Calculated properties

| formula | symmetry | case | method | work function Φ [eV] |
|---|---|---|---|---|
| Zn$_2$Sr | P6/mmm, no. 191 | (11$\bar{2}$0) facet, film 11.1 angstroms in thickness | MVS | 3.03 |